Q: What does rev-vdW-DF2 give for the band of the Hf-O stretch of OH bonded to Hf (the 3rd highest in wavenumber of 3 such; 2 modes per cell) at the reacting site before the step Hf-O-H* + ZrCl4 → Hf-O-ZrCl3* + HCl (earlier: HfCl4 binds at O-H and loses Cl as HCl, then H2O replaces the grafted group's Cl with OH, releasing HCl (three times)) on Q³ α-cristobalite SiO$_2$(101) surface (4.9 SiOH nm⁻²) (1.6 nm² cell) (remark: not checked against measurements)?
A: The infrared band strength per cell for out-of-plane polarisation is 5.6 km/mol.

Q: What does rev-vdW-DF2 give for the band of the antisymmetric deformation of SiH3 bonded to Si (2 modes per cell) at the reacting site after the step Si2H6(g) → Si2H5* + H* (at neighbouring atoms of two dimers in one row (bare Si and bare Ge)) on clean Si(001)-(2×1) surface (2.4 nm² cell) (remark: not checked against measurements; the product may have lower forms)?
A: The infrared band strength per cell for out-of-plane polarisation is 53 km/mol.